Simulation summary

[GGA-PBE] LiVF3 in R3c: calculated density = 3.38 g/cc, cohesive energy of the solid = 4.73 eV per atom
[GGA-PBE] rhenium boride (Re2B) in No. 62: calculated density = 17.86 g/cc, cohesive energy of the solid = 7.52 eV per atom, DOS at EF = 0.40 per eV per atom
[r²SCAN+U] sodium iron oxide (Na2FeO3) in No. 2: calculated density = 3.84 g/cc, formation energy with respect to competing phases = -4 meV atom⁻¹
[r2SCAN meta-GGA] MgAl3GeS5 in No. 164: calculated density = 2.60 g/cc, formation energy with respect to competing phases = 40 meV atom⁻¹, cohesive energy of the solid = 4.27 eV per atom